Simulation summary

Calculations on trigonal Zr4ON (space group No. 164) with r2SCAN meta-GGA yield a magnetic moment of 0.00 Bohr magnetons per atom.
With HSE06 hybrid DFT, we obtain for orthorhombic LiSrBS3 (space group No. 62) a calculated bandgap of 3.42 eV.
With r2SCAN+rVV10, we obtain for orthorhombic PbIn2Te2Se2 (space group No. 66) a calculated density of 6.40 g/cm^3, an energy relative to competing phases of 28 meV/atom and a cohesive energy of 3.22 eV per atom.
Calculations on orthorhombic lanthanum indium telluride La2InTe (space group No. 63) with HSE06 hybrid DFT yield a HSE06 BTE mean free path Λ_50 at 50% thermal conductivity accumulation at 300 K of 28.8 nm and a proportion of heat-carrying phonon scattering due to 4-phonon interactions at 300 K (Peierls-Boltzmann equation, HSE06 hybrid functional) of 14.4 %.
With an optimally tuned hybrid, we obtain for monoclinic NaCaBO3 (space group No. 7) a calculated bandgap of 7.76 eV.
Calculations on monoclinic calcium iron fluoride CaFeF5 (space group No. 14) with r2SCAN meta-GGA yield a highest magnetic moment on any atom of 3.96 Bohr magnetons, a saturation magnetization of 0.00 T and an energy change from FM to the most stable non-FM ordering of -51 meV per magnetic atom.
With Meep, on r2SCAN, we obtain for HoAl3 (space group Pm-3m) a dense-line contrast of the mask of 91.7 % and a two-pitch best-focus delta of the mask of 14.3 nm.
Calculations on tetragonal ordered CdTe0.2S0.8 (space group No. 82) with HSE06 hybrid DFT yield an E_f of -0.72 eV per atom.
With r2SCAN meta-GGA, we obtain for a (510)-oriented monoclinic iron germanide Fe7Ge3 surface (space group No. 12) a work function φ of 4.61 eV.
With r2SCAN meta-GGA, we obtain for monoclinic Sr2Ag intermetallic (space group No. 12) an E_f of -0.19 eV per atom.
With the Boltzmann equation for a metal (r2SCAN, scaled by Ziman's formula, with PBEsol's spin-orbit correction), we obtain for rhombohedral PtAu intermetallic (space group No. 166) an electrical resistivity due to phonon scattering at 77 K in the Ziman approximation, using r2SCAN with any correction for spin-orbit interaction of 1.16 μΩ-cm.
With TASK, we obtain for Li2WS4 (space group P-42m) a calculated energy difference ΔE_g between the smallest direct and fundamental band gaps in TASK of 0.47 eV.
Calculations on sulvanite-type Cu3VTe4 (space group P-43m) with r2SCAN meta-GGA yield a magnetic moment of 0.00 Bohr magnetons per atom.
With r2SCAN+rVV10, we obtain for Ag2BeSnSe4 (space group I-4) (temperature: 300, grain: 20) a κ_L,c(300 K) from DFT (r2SCAN) + phonon BTE of 0.58 W/m-K.
With r2SCAN meta-GGA, we obtain for cubic cobalt gallium germanide Co4Ga3Ge (space group No. 229) a calculated bandgap of 0.00 eV.
Calculations on monoclinic bismuth indium sulfide BiInS3 (space group No. 11) with r2SCAN+rVV10 yield a calculated density of 5.61 g/cm^3, an energy relative to competing phases of 29 meV/atom and a cohesive energy of 3.48 eV per atom.